First-principles data

With r2SCANh, we obtain for CsZnCdBO₃Cl₂ (space group R3) a volume of 25.0 Å³/atom.

With r²SCAN, we obtain for intermetallic Sc₆Ru₄Ir (space group Imm2) a volume of 17.7 Å³/atom.

With r²SCAN, we obtain for BaCaSn (space group Pnma) a volume of 38.1 Å³/atom.

Calculations on the gold antimonide Au₃Sb₂ (space group Ibam) with r²SCAN yield a volume of 22.5 Å³/atom.

With GGA-PBEsol, we obtain for the vanadium indium oxide VInO₃ (space group R3c) a volume of 11.1 Å³/atom.

Calculations on MgScRhPt (space group P-42m) with PET-OMAD-S (machine-learned potential) yield a volume of 15.7 Å³/atom.

Calculations on the zirconium selenide Zr₅Se₈ (space group R3̄m) with r²SCAN yield a volume of 24.0 Å³/atom.

With optB88-vdW, we obtain for Pd₄Bi₄Te₃Se (space group R3) a volume of 26.0 Å³/atom.